Computed values

ZrTi3O8 (C2/m), +1% biaxial strain in the (001) plane
functional: GFN1-xTB (tight binding)
average volume per atom: 9.9 Å³/atom

Ga2AlN3 (Cm)
functional: MACE-MPA-0 (machine-learned potential)
average volume per atom: 11.3 Å³/atom